crystal	symmetry	system	method	remark	substitution energy [eV]
SiO2	C2/m	Ag substituting for Si (site 2 of 3), 1 in 12	r²SCAN+D4	doubtful: it includes the strain energy of another functional's geometry	12.78
LiInP2O7	P21, monoclinic	Na atom occupying a Li lattice site, substituted fraction x = 1/6	r2SCAN	doubtful: the cell isn't fully relaxed	0.25
SbTe	P-3m1	Ta substituting for Sb (site 1 of 3), 1 in 18	MS-B86bl	doubtful: it includes the strain energy of another functional's geometry	0.64
VW4CN4	P3m1, trigonal	As atom occupying a N lattice site (site 4 of 4), substituted fraction x = 1/16	SOGGA	doubtful: it includes the strain energy of another functional's geometry	3.97
NbSe2	P63/mmc, hexagonal	Y atom occupying a Nb lattice site (site 2 of 2), substituted fraction x = 1/12	vdW-DF-cx	doubtful: it includes the strain energy of another functional's geometry	-0.66
CV2	P-3m1	Se substituting for C, 1 in 9	LDA	doubtful: it includes the strain energy of another functional's geometry	3.27
NaPt3O4	Pm-3n, cubic	P atom occupying an O lattice site, substituted fraction x = 1/16	vdW-DF-cx	doubtful: it includes the strain energy of another functional's geometry	2.23
TiMoMn4	F-43m, cubic	Sc atom occupying a Ti lattice site, substituted fraction x = 1/4	HSE06	-	0.72
Pt2CuAl	P4/mmm, tetragonal	Sn atom occupying a Cu lattice site, substituted fraction x = 1/8	PET-OMAD-S (machine-learned potential)	-	0.50
Cd4HgS4Se	P1, triclinic	As atom occupying a S lattice site (site 4 of 4), substituted fraction x = 1/12	optPBE-vdW	doubtful: it includes the strain energy of another functional's geometry	1.88
Zn4S3Te	Amm2	P substituting for Te, 1 in 4	r2SCAN	-	0.74
InGa3P2Sb2	P-4m2, tetragonal	Ge atom occupying a Ga lattice site (next to 4 Sb), substituted fraction x = 1/12	r²SCAN+SOC	-	1.25
Fe5Co	P4/mmm, tetragonal	Cu atom occupying a Co lattice site, substituted fraction x = 1/4	PBEsol	-	0.87
Heusler Co2MnGa	Fm-3m	Zn substituting for Co, 1 in 16	TM	doubtful: it includes the strain energy of another functional's geometry	0.77
D0c Pt3Al	-	Sb atom occupying an Al lattice site, substituted fraction x = 1/8	PBEsol	doubtful	1.90
cadmoselite (CdSe)	-	Pd atom occupying a Cd lattice site, substituted fraction x = 1/18	PET-OMat-S (machine-learned potential)	-	2.08